We ran LAK with a full core hole on r2SCAN geometries on an O atom (neighbours Ga at 1.83 Å (which has 4 O), Ga at 1.86 Å (5 O), In at 2.13 Å (5 O)) in a-In–Ga–Zn–O with cation ratio In:Ga:Zn = 1:2:1 (pristine, quenched model 3, 1 eV broadening, energies calibrated against the measured ZnO peak) (remark: not checked against measurements; a learned potential made the glass) and found that its absolute height of the 1st of 2 peaks in the oxygen K-edge absorption spectrum is 1.11 Mb and its X-ray absorption cross-section σ at the 2nd of 2 O K-edge peaks is 1.02 Mb. When an O atom (neighbours Zn at 2.02 Å (which has 4 O), Zn at 2.04 Å (4 O), In at 2.18 Å (5 O), In at 2.21 Å (6 O)) in a-In–Ga–Zn–O with cation ratio In:Ga:Zn = 5:1:3 (pristine, quenched model 3, 1 eV broadening, energies calibrated against the measured ZnO peak) is calculated with r2SCAN with half a core hole (remark: not checked against measurements; a learned potential made the glass), the absolute height of the 1st of 4 peaks in the oxygen K-edge absorption spectrum is 0.90 Mb, the X-ray absorption cross-section σ at the 2nd of 4 O K-edge peaks is 0.92 Mb, the O K-edge XANES peak cross-section (peak 3 of 4) is 0.78 Mb and the oxygen K-edge X-ray absorption cross section at peak 4 of 4 is 0.58 Mb. When an O atom (neighbours Ga at 1.87 Å (which has 4 O), Ga at 1.91 Å (4 O), Ga at 1.91 Å (4 O)) in a-In–Ga–Zn–O with cation ratio In:Ga:Zn = 1:3:6 (pristine, quenched model 3, 1 eV broadening, energies calibrated against the measured ZnO peak) is calculated with r2SCAN with half a core hole (remark: not checked against measurements; a learned potential made the glass), the absolute height of the 1st of 3 peaks in the oxygen K-edge absorption spectrum is 1.18 Mb, the X-ray absorption cross-section σ at the 2nd of 3 O K-edge peaks is 1.40 Mb and the O K-edge XANES peak cross-section (peak 3 of 3) is 0.51 Mb. We ran r2SCAN with a full core hole on an O atom (neighbours Zn at 2.00 Å (which has 4 O), Zn at 2.01 Å (5 O), In at 2.17 Å (5 O), Zn at 2.20 Å (5 O)) in amorphous ternary oxide containing indium and zinc in a mole ratio of 1 to 3 (pristine, quenched model 2, 1 eV broadening, energies calibrated against the measured ZnO peak) (remark: not checked against measurements; a learned potential made the glass) and found that its absolute height of the 1st of 3 peaks in the oxygen K-edge absorption spectrum is 0.91 Mb, its X-ray absorption cross-section σ at the 2nd of 3 O K-edge peaks is 0.91 Mb and its O K-edge XANES peak cross-section (peak 3 of 3) is 0.38 Mb. When an O atom (neighbours Ga at 1.80 Å (which has 4 O), Zn at 1.92 Å (4 O), Zn at 1.94 Å (2 O); 2.68 Å from the defect) at an O vacancy (charge 0; the missing O was bonded to 1 Ga and 2 Zn; nearest metals Zn at 1.4 Å, Zn at 1.6 Å, Ga at 1.6 Å, Zn at 3.5 Å and Ga at 3.6 Å) in reduced-density amorphous InGaZnO4 (ρ = 5.24 g cm⁻³) (broadened by 1 eV, energy scale aligned to the experimental peak of ZnO) is calculated with r2SCAN with a full core hole (remark: not checked against measurements; a learned potential made the glass), the absolute height of the 1st of 2 peaks in the oxygen K-edge absorption spectrum is 0.99 Mb and the X-ray absorption cross-section σ at the 2nd of 2 O K-edge peaks is 0.99 Mb. When an O atom (neighbours Ga at 1.87 Å (which has 4 O), Ga at 1.95 Å (5 O), In at 2.16 Å (5 O), Zn at 2.24 Å (6 O)) in amorphous In-Ga-Zn oxide (In:Ga:Zn = 2:2:1) (defect-free, quenched sample 3, 1 eV broadening, energy scale calibrated to ZnO's measured peak) is calculated with r2SCAN with half a core hole (remark: not checked against measurements; a learned potential made the glass), the absolute height of the 1st of 3 peaks in the oxygen K-edge absorption spectrum is 1.42 Mb, the X-ray absorption cross-section σ at the 2nd of 3 O K-edge peaks is 0.90 Mb and the O K-edge XANES peak cross-section (peak 3 of 3) is 0.45 Mb. We ran LAK with a full core hole on r2SCAN geometries on an O atom (neighbours Zn at 1.97 Å (which has 4 O), Zn at 2.00 Å (4 O), Zn at 2.01 Å (4 O), Zn at 2.03 Å (4 O)) in a-In–Ga–Zn–O with cation ratio In:Ga:Zn = 1:1:2 (pristine, quenched model 3, 1 eV broadening, energies calibrated against the measured ZnO peak) (remark: not checked against measurements; a learned potential made the glass) and found that its absolute height of the 1st of 2 peaks in the oxygen K-edge absorption spectrum is 1.30 Mb and its X-ray absorption cross-section σ at the 2nd of 2 O K-edge peaks is 0.50 Mb. We ran LAK with a full core hole on r2SCAN geometries on an O atom (neighbours In at 2.16 Å (which has 6 O), In at 2.17 Å (6 O), In at 2.25 Å (5 O), In at 2.45 Å (6 O)) in amorphous In-Ga-Zn oxide (In:Ga:Zn = 4:1:1) (defect-free, quenched sample 3, 1 eV broadening, energy scale calibrated to ZnO's measured peak) (remark: not checked against measurements; a learned potential made the glass) and found that its absolute height of the 1st of 3 peaks in the oxygen K-edge absorption spectrum is 1.23 Mb, its X-ray absorption cross-section σ at the 2nd of 3 O K-edge peaks is 0.75 Mb and its O K-edge XANES peak cross-section (peak 3 of 3) is 0.37 Mb. We ran r2SCAN with half a core hole on an O atom (neighbours Ga at 1.81 Å (which has 4 O), In at 2.11 Å (5 O), In at 2.24 Å (6 O)) in a-In–Ga–Zn–O with cation ratio In:Ga:Zn = 1:3:2 (pristine, quenched model 4, 1 eV broadening, energies calibrated against the measured ZnO peak) (remark: not checked against measurements; a learned potential made the glass) and found that its absolute height of the 1st of 3 peaks in the oxygen K-edge absorption spectrum is 1.02 Mb, its X-ray absorption cross-section σ at the 2nd of 3 O K-edge peaks is 0.87 Mb and its O K-edge XANES peak cross-section (peak 3 of 3) is 0.56 Mb. When an O atom (neighbours Ga at 1.90 Å (which has 3 O), In at 2.07 Å (5 O), In at 2.33 Å (6 O), In at 2.40 Å (5 O); 2.42 Å from the defect) at an O vacancy (charge 0; the missing O was bonded to 2 In and 1 Ga; nearest metals Ga at 1.6 Å, In at 1.8 Å, In at 1.9 Å, In at 3.1 Å and Ga at 3.3 Å) in amorphous In-Ga-Zn oxide (In:Ga:Zn = 4:2:3) (1 eV broadening, energy scale calibrated to ZnO's measured peak) is calculated with r2SCAN with half a core hole (remark: not checked against measurements; a learned potential made the glass), the absolute height of the 1st of 4 peaks in the oxygen K-edge absorption spectrum is 1.05 Mb, the X-ray absorption cross-section σ at the 2nd of 4 O K-edge peaks is 1.13 Mb, the O K-edge XANES peak cross-section (peak 3 of 4) is 1.00 Mb and the oxygen K-edge X-ray absorption cross section at peak 4 of 4 is 0.42 Mb. When an O atom (neighbours In at 2.14 Å (which has 6 O), In at 2.18 Å (5 O), In at 2.18 Å (6 O), In at 2.21 Å (5 O)) in a-In–Ga–Zn–O with cation ratio In:Ga:Zn = 3:1:1 (pristine, quenched model 1, 1 eV broadening, energies calibrated against the measured ZnO peak) is calculated with r2SCAN with a full core hole (remark: not checked against measurements; a learned potential made the glass), the absolute height of the 1st of 3 peaks in the oxygen K-edge absorption spectrum is 1.06 Mb, the X-ray absorption cross-section σ at the 2nd of 3 O K-edge peaks is 0.75 Mb and the O K-edge XANES peak cross-section (peak 3 of 3) is 0.37 Mb. When an O atom (neighbours Ga at 1.83 Å (which has 4 O), Ga at 1.90 Å (5 O), Ga at 1.99 Å (5 O)) in glassy Ga2O3 (pristine, quenched model 2, 1 eV broadening, energies calibrated against the measured ZnO peak) is calculated with r2SCAN with half a core hole (remark: not checked against measurements; a learned potential made the glass), the absolute height of the 1st of 3 peaks in the oxygen K-edge absorption spectrum is 0.99 Mb, the X-ray absorption cross-section σ at the 2nd of 3 O K-edge peaks is 1.57 Mb and the O K-edge XANES peak cross-section (peak 3 of 3) is 0.36 Mb. When an O atom (neighbours Zn at 1.83 Å (which has 3 O), In at 2.06 Å (5 O), In at 2.17 Å (6 O)) in amorphous In-Ga-Zn oxide (In:Ga:Zn = 2:1:1) (defect-free, quenched sample 1, 1 eV broadening, energy scale calibrated to ZnO's measured peak) is calculated with LAK with a full core hole on r2SCAN geometries (remark: not checked against measurements; a learned potential made the glass), the absolute height of the 1st of 3 peaks in the oxygen K-edge absorption spectrum is 1.10 Mb, the X-ray absorption cross-section σ at the 2nd of 3 O K-edge peaks is 0.60 Mb and the O K-edge XANES peak cross-section (peak 3 of 3) is 0.57 Mb. When an O atom (neighbours Ga at 1.87 Å (which has 4 O), Ga at 1.88 Å (4 O), Zn at 2.16 Å (5 O); 1.51 Å from the defect) at an O vacancy (charge +2; the missing O was bonded to 2 In, 1 Ga and 1 Zn; nearest metals Zn at 1.9 Å, Ga at 2.0 Å, In at 2.4 Å, In at 2.6 Å and Ga at 3.3 Å) in a-In–Ga–Zn–O with cation ratio In:Ga:Zn = 2:1:2 (broadened by 1 eV, energy scale aligned to the experimental peak of ZnO) is calculated with LAK with a full core hole on r2SCAN geometries (remark: not checked against measurements; a learned potential made the glass), the absolute height of the 1st of 3 peaks in the oxygen K-edge absorption spectrum is 1.26 Mb, the X-ray absorption cross-section σ at the 2nd of 3 O K-edge peaks is 0.54 Mb and the O K-edge XANES peak cross-section (peak 3 of 3) is 0.52 Mb. When an O atom (neighbours Ga at 1.83 Å (which has 4 O), In at 2.12 Å (5 O), In at 2.14 Å (6 O); 3.62 Å from the defect) at an O vacancy (charge 0; the missing O was bonded to 2 In and 1 Ga; nearest metals Ga at 1.6 Å, In at 2.0 Å, In at 2.6 Å, In at 2.9 Å and In at 3.7 Å) in amorphous ternary oxide containing indium and gallium in a mole ratio of 3 to 1 (broadened by 1 eV, energy scale aligned to the experimental peak of ZnO) is calculated with r2SCAN with a full core hole (remark: not checked against measurements; a learned potential made the glass), the absolute height of the 1st of 2 peaks in the oxygen K-edge absorption spectrum is 1.16 Mb and the X-ray absorption cross-section σ at the 2nd of 2 O K-edge peaks is 0.84 Mb. We ran LAK with a full core hole on r2SCAN geometries on an O atom (neighbours Ga at 1.86 Å (which has 4 O), Zn at 1.97 Å (4 O), In at 2.06 Å (5 O)) in a-In–Ga–Zn–O with cation ratio In:Ga:Zn = 1:1:4 (pristine, quenched model 1, 1 eV broadening, energies calibrated against the measured ZnO peak) (remark: not checked against measurements; a learned potential made the glass) and found that its absolute height of the 1st of 3 peaks in the oxygen K-edge absorption spectrum is 1.03 Mb, its X-ray absorption cross-section σ at the 2nd of 3 O K-edge peaks is 0.85 Mb and its O K-edge XANES peak cross-section (peak 3 of 3) is 0.42 Mb.